DFT results

Q: What does r²SCAN + spin-orbit coupling give for ordered Mg0.2Cd0.8O [No. 82] (remark: The undoped crystal's own electrons and holes change the coefficient by 10 μV/K or more up to 10¹⁸ per cm³ at 600 K and up to 10¹⁹ at 900 K, and the second set's often at heavier doping and lower temperature too. Those values, of which some even have their sign reversed, hang on the gap, and on giving electrons and holes the same relaxation time. r2SCAN usually makes a gap too narrow. HSE06 gives these bands a gap of 1.62 eV)?
A: The undoped Seebeck coefficient (600 K) is -459 μV/K and the undoped Seebeck coefficient (900 K) is -301 μV/K.

Q: What does HSE06 + spin-orbit coupling give for BaZnAsF [No. 129]?
A: The undoped conductivity over relaxation time (a, 600 K) is 0.0014 ×10¹⁸ per Ω m s, the undoped conductivity over relaxation time (a, 900 K) is 0.046 ×10¹⁸ per Ω m s, the undoped conductivity over relaxation time (c, 600 K) is 4.9e-05 ×10¹⁸ per Ω m s and the undoped conductivity over relaxation time (c, 900 K) is 0.0013 ×10¹⁸ per Ω m s.

Q: What does r²SCAN+rVV10 give for diaboleite (Pb2Cu(OH)4Cl2)?
A: The nearest neighbours (O–H) is 0.97 Å, the nearest neighbours (Cu–O) is 1.97 Å, the nearest neighbours (H–Cl) is 2.34 Å, the nearest neighbours (Pb–O) is 2.45 Å and the nearest neighbours (Cu–Cl) is 2.52 Å.

Task: estimate the r²SCAN + spin-orbit coupling result for negative charge carriers (e⁻) in Ba2V2O7 [No. 2] (remark: The electrons are so heavy that they may hop rather than move in bands, which the calculation assumes).
Answer: Seebeck coefficient at 600 K (doping 1e+18 per cm³) -790 μV/K, Seebeck coefficient at 600 K (doping 1e+19 per cm³) -592 μV/K, Seebeck coefficient at 600 K (doping 1e+20 per cm³) -393 μV/K and Seebeck coefficient at 600 K (doping 1e+21 per cm³) -197 μV/K

Task: estimate the HSE06 + spin-orbit coupling result for holes in SrGaSbO5 [C2/c].
Answer: highest power factor over relaxation time (300 K) 14 ×10¹⁰ W/(m K² s), highest power factor over relaxation time (600 K) 20 ×10¹⁰ W/(m K² s) and highest power factor over relaxation time (900 K) 21 ×10¹⁰ W/(m K² s)

Q: What does r2SCAN give for SrAu2GeSe2S2 [No. 5] (remark: signs depend on the cell's orientation)?
A: The second-harmonic coefficient (d16) is -20.5 pm/V, the second-harmonic coefficient (d23) is 13.7 pm/V, the second-harmonic coefficient (d14) is -0.97 pm/V and the second-harmonic coefficient (d22) is 0.58 pm/V.

Q: What does r2SCAN give for Ho5Tl3 [No. 193] (remark: has imaginary modes; without LO-TO splitting)?
A: The highest zone-center phonon frequency is 137 cm-1.

Task: estimate the r²SCAN+rVV10 result for Sr2OTe [No. 129].
Answer: nearest neighbours (Sr–O) 2.35 Å and nearest neighbours (Sr–Te) 3.37 Å